First-principles data

hydroxylated wurtzite ZnO(0001) with a bridging OH density of 5.6 × 10¹⁴ cm⁻², surface Zn atom (bonded to 4 O; 1.3 Å below the adsorbate-free surface's top heavy atom; one of 3 alike) beside the adsorbed product of the step OH* + EtSH → SEt* + H2O, adsorbed at a surface density of 0.92 × 10¹⁴ per cm² / PBEsol ΔSCF on r2SCAN+rVV10 geometries (remark: its lab check passed, but had no case like this; the slab has an unscreened polarization field; the slab's own field lowers the top's lines by roughly 0.2 eV against the substrate's; its calibration, in a metal, may not carry over; the product may have lower forms) / zinc 2p3/2 ionisation energy referred to the adsorbate-free surface's vacuum level after calibration against a single measured line: 1024.60 eV
hydroxylated α-Al2O3(0001), with 15.3 bridging OH per nm², Zn atom (bonded to 2 C, and to O of the surface) of intact adsorbed ZnEt2, coverage 0.73 per nm² / PBEsol ΔSCF on r2SCAN+rVV10 geometries (remark: its lab check passed, but had no case like this; its calibration, in a metal, may not carry over) / zinc 2p3/2 ionisation energy referred to the adsorbate-free surface's vacuum level after calibration against a single measured line: 1025.94 eV
bare amorphous InGaZnO4, surface Zn atom (bonded to 3 O, and to Cl of the adsorbate; 1.7 Å below the adsorbate-free surface's top heavy atom) beside reacted Si2Cl6 (split into Cl5Si2 (on O and Zn) and Cl (on Ga)), coverage 0.86 per nm² / r2SCAN ΔSCF on r2SCAN+rVV10 geometries (remark: its lab check passed, but had no case like this; one small patch, and a learned potential made the glass; its calibration, in a metal, may not carry over; other products may be lower) / zinc 2p3/2 ionisation energy referred to the adsorbate-free surface's vacuum level after calibration against a single measured line: 1027.66 eV
bare monoclinic HfO2(-111), Zn atom (bonded to 2 C, and to 2 O of the surface) of intact adsorbed ZnEt2, coverage 0.76 per nm² / HSE06 ΔSCF on r2SCAN+rVV10 geometries (remark: its lab check passed, but had no case like this; its calibration, in a metal, may not carry over) / zinc 2p3/2 ionisation energy referred to the adsorbate-free surface's vacuum level after calibration against a single measured line: 1026.39 eV
Mo(110), with half a layer of O in threefold hollows (2×1), Zn atom (in C2H5Zn; bonded to C, and to 3 Mo of the surface) of reacted ZnEt2 (split into C2H5Zn (on Mo) and C2H5 (on Mo)), coverage 0.89 per nm² / PBEsol ΔSCF on r2SCAN+rVV10 geometries (remark: its lab check passed, but had no case like this; its calibration, in a metal, may not carry over; other products may be lower) / Zn 2p3/2 XPS peak position on a Fermi-referenced binding-energy scale calibrated with one measured line: 1021.36 eV
pristine iridium (111) substrate, Zn atom (in C2H5Zn; bonded to C, and to 3 Ir of the surface) of reacted ZnEt2 (split into C2H5Zn (on Ir) and C2H5 (on Ir)), adsorbed at a surface density of 0.98 × 10¹⁴ per cm² / r2SCAN ΔSCF on r2SCAN+rVV10 geometries (remark: its lab check passed, but had no case like this; its calibration, in a metal, may not carry over; other products may be lower) / Zn 2p3/2 XPS peak position on a Fermi-referenced binding-energy scale calibrated with one measured line: 1020.73 eV